Formula & Symmetry & Case & Theory & Remark & Result \\
\hline
CuLi₂F₄ & P2₁/c & - & r²SCAN & - & largest on-site spin moment 0.746 Bohr magnetons \\
AuGaSeTe & I212121 & - & PBEsol+D3 & - & enthalpy of formation -0.11 eV atom⁻¹ \\
Ba2ZrTiO6 & P4/mmm & started as Pmm2 & PBEsol+U & doubtful: it includes the strain energy of another functional's geometry & total energy with respect to the P4/mmm structure -0.02 meV per atom \\
In6P3As2Sb & P-4m2 & - & GGA-PBEsol & - & enthalpy of formation -0.17 eV atom⁻¹ \\
BiPtPdI & P3m1 & - & r²SCAN & doubtful & average electron speed at the Fermi level 5.152 10⁵ m/s \\
LiBr₂F & P4/mmm & - & LDA & without LO-TO splitting & highest phonon wavenumber at q = 0 (without LO–TO splitting) 280 cm-1 \\
ordered AlP₀.₂₅As₀.₇₅ & Pmm2 & +1% isotropic strain within the (001) plane & LDA (VWN) & - & computed direct gap Eg,dir 1.254 eV \\
Ni₃Pd₃Rb₄S₈ & C2 & +1% isotropic strain within the (001) plane & r²SCAN & - & volume per atom 24.0 A^3/atom \\
SiGe3O8 & C2 & +2% uniaxial strain along [010], other dimensions held & GGA-PBEsol & - & computed direct gap Eg,dir 3.732 eV \\
TiMo3S8 & P-6m2 & - & GFN1-xTB (tight binding) & doubtful: it relaxed to a cell whose proportions differ from the given one's by over 8%; without LO-TO splitting & highest phonon wavenumber at q = 0 (without LO–TO splitting) 403 cm-1 \\
W₃N₈ & Cmmm & +0.5% isotropic strain within the (100) plane & GGA-PBE & - & average DOS within approximately ±0.4 eV of the Fermi level 0.789 states/eV per atom; ΔE vs. the undeformed cell 0.860 meV per atom; avg. in-plane stress (+ = tension) 2.337 GPa \\
Rb3Fe2ZnF9 & P63/mmc & - & PBE+U & - & enthalpy of formation -2.79 eV atom⁻¹ \\